Calculated properties

With r2SCAN+rVV10, we obtain for the ligand transfer F* + AlCl(CH3)2 → CH3* + AlFCl(CH3), which hands CH3 to a top La atom (originally bonded to 9 F; already with 2 CH3 in place of as many F) on LaF₃ (0001) (simulation cell with a 1.33 nm² cross-section parallel to the surface) (remark: the ligand ends on another atom) a C-La separation in the product between the intended bonding partners of 3.73 Å.